formula & system & functional & remark & result \\
\hline
GaF$_{3}$ (01-12) with one GaF$_{3}$ unit added & reaction Ga(CH3)3* → Ga(CH3)3(g) at the added Ga atom (originally bonded to 6 F), surface area of 2.01 nm² per cell & ωB97M-V//r2SCAN+rVV10 & not checked against measurements; a state may be metastable & E$_{des}$ of the etch product 2.03 eV \\
free pair of neutral nickel and palladium atoms & vs. E$_{cm}$, classical scattering on the repulsive part of V(r), lowest state found & scalar-relativistic ωB97M-V & not checked against measurements & transport cross section at 100 eV 3.99 Å²; transport cross section at 300 eV 2.52 Å²; transport cross section at 1000 eV 1.40 Å²; transport cross section at 3000 eV 0.769 Å² \\
a-SiO$_{2}$ with a surface OH coverage of 4.1 per nm² & inhibitor layer of benzotriazole (bound by benzotriazole + OH* → C6H4N3* + H2O), A = 1.45 nm² per cell & optB88-vdW//r2SCAN+rVV10 & r2SCAN+rVV10 missed its lab check on layers' densities and losses; one patch of a glass that a learned potential made; the full layer is unfavourable at 200 °C and 100 Pa; the slab has a lower form & mean reaction energy of the molecules added between 1.4 and 2.1 per nm² 0.36 eV; mean reaction energy of the molecules added between 2.1 and 2.8 per nm² 0.58 eV \\
free pair of neutral vanadium and lutetium atoms & spin-polarized (unrestricted), lowest state found & scalar-relativistic MP2 & less sure, as one determinant describes the pair poorly; unlike r2SCAN's & number of excess majority-spin electrons at a distance of 1.8 Å 0.00 \\
the reaction WOF4* → WF4* + O* on W(110) & - & r2SCAN+rVV10//rev-vdW-DF2 & the same calculation in rev-vdW-DF2 missed its lab check & activation energy from the adsorbed reactant 0.08 eV; TS energy vs. gas-phase reactant -3.31 eV \\
cubic (B1) Al$_{0.67}$Sc$_{0.33}$N with 12.5% Zn on the cation sublattice and 4.17% compensating vacancies on the N sublattice & fully relaxed, single Al$_{26}$Sc$_{16}$Zn$_{6}$N$_{46}$ SQS & HSE06 on r2SCAN+rVV10 geometries & not checked against measurements & valence-band maximum relative to that of the wurtzite phase, aligned at the anions 0.69 eV; conduction band edge position relative to the wurtzite conduction band edge, aligned at the anions 0.61 eV \\
dissociative attachment process e + PtOBr$_{2}$ → O + PtBr$_{2}$⁻ in the gas phase & - & PBE0-D3(BJ)//ωB97X-D3(BJ) & not checked against measurements; a ground state's spin is unsure & thermodynamic threshold energy at 0 K -0.86 eV \\
Mo(110) (clean surface) & C atom (bonded to H, 2 C and Mo, and to 2 Mo of the surface) of intact adsorbed Mo(C6H6)2, surface coverage 0.89 nm⁻² & r2SCAN+rVV10 & partly dissociated, with a bond stretched by over 18%; at best metastable, as a reacted form is lower & height h above the top non-H atom of the adsorbate-free slab 1.9 angstrom \\
gas-phase abstraction MoO2(acac)2 + H → MoO2(CH3C(O)CHC(CH2)O)(acac) + H2 & acac: acetylacetonate & ωB97X-D3(BJ) & - & C–H bond distance (reacting bond, first reactant) 1.10 angstrom; Mayer bond order of the reacting C-H bond in the first reactant 0.95; Hirshfeld stockholder charge of the first reactant's molybdenum atom 0.93 e; Hirshfeld atomic charge of the carbon at the reaction centre in the first reactant -0.11 e \\
gas-phase dissociative electron attachment e⁻ + SiCl(OMe)3 → SiCl(OMe)2 + OCH3⁻ & - & r2SCAN-D4//ωB97X-D3(BJ) & not checked against measurements & thermodynamic threshold energy at 0 K 3.49 eV \\
Ga dangling bond (backed by three N) with added H near the interface of SiO2 on GaN(1-100) & 0.6 angstroms inside the GaN from interface 1 & DFT (r2SCAN) & one site in one model; a lower structure may be missing; not checked against measurements & binding energy (positive if bound) relative to interstitial H 5.7 Å into the GaN (Fermi level at the CBM of GaN) 2.93 eV \\
TiN(111), with a full layer of O in the places of the next N & band of the symmetric Ti-O stretch of O bonded to three Ti (mixed with the motion of the slab's own bonds; the 2nd highest in wavenumber of 3 such; 11 modes per cell), in-plane cell area of 0.9 nm² & rev-vdW-DF2 & an idealized termination & mean bond distance of the stretching bonds 1.963 angstrom \\
Al(dmap)(CH3)2 adsorbed on Al/Ni-terminated NiAl(110) & dmap: 1-dimethylamino-2-propoxide & detailed balance with unit sticking on optB88-vdW//rev-vdW-DF2 & the same calculation in rev-vdW-DF2 missed its lab check on binding energies & desorption rate constant at 200 °C, log10(k/s⁻¹) 2.4; desorption rate constant at 300 °C, log10(k/s⁻¹) 5.1; desorption rate constant at 400 °C, log10(k/s⁻¹) 7.0 \\
formation of CuO* and hfac* from CuO(hfac)* on the Cu(111) substrate & hfac: hexafluoroacetylacetonate & harmonic transition-state theory on r2SCAN+rVV10//rev-vdW-DF2 & the same calculation in rev-vdW-DF2 missed its lab check on barriers & log10 k$_{fwd}$ (s⁻¹) at 200 °C 3.1; log10 k$_{fwd}$ (s⁻¹) at 300 °C 4.8; log10 k$_{fwd}$ (s⁻¹) at 400 °C 6.1; log10 of the backward rate constant in site⁻¹ s⁻¹ at 300 °C and unit coverages 11.1 \\
amorphous Si3N4 with 4.3 F and 4.3 NH per nm² & reaction SiMe3(NMe2) → SiMe3* + NMe2* (opening one of the surface's Si-N bonds; SiMe3(NMe2) = (dimethylamino)trimethylsilane), 1.16 nm² cell, gas at 10 Pa & transition-state theory on r2SCAN+rVV10 & this method missed its lab check on sticking probabilities; its edge-sharing tetrahedra may be unusually reactive; one patch of a glass that a learned potential made; the product can fall back, so it assumes a further step that takes 1 s; the saddle covers only part of the step; the slab has a lower form; with estimated vibrations & base-10 logarithm of the per-site net rate in s⁻¹ at 150 °C, assuming no competing reactions -8.3; base-10 logarithm of the per-site net rate in s⁻¹ at 250 °C, assuming no competing reactions -9.7; base-10 logarithm of the per-site net rate in s⁻¹ at 350 °C, assuming no competing reactions -10.8; base-10 logarithm of the per-site net rate in s⁻¹ at 450 °C, assuming no competing reactions -11.5 \\
InP & V$_{In}$ defect, total magnetic moment 1 μB for q = 0 and 2 μB for q = -1, metastable configuration at q = 0 & HISS & the same atoms are lower as another defect; may be a broken-symmetry spin state; the spin is unsure; the carrier changes its orbital on the way; from an extrapolated curve; such barriers missed their lab check, and real ones can be far lower & hole capture barrier E$_{b}$ (classical, CCD, initial charge state q = -1) 0.07 eV \\